Simulation summary

N dangling bond (back-bonded to two Si) near the SiO2/Si3N4 interface, 4.4 Å into the amorphous Si3N4 from interface 1 by TASK (remark: one site in one model; the glass itself may hold the carrier; the same calculation in HSE06 missed its lab check) => transition level above valence band of amorphous Si3N4 (0/-1) 0.67 eV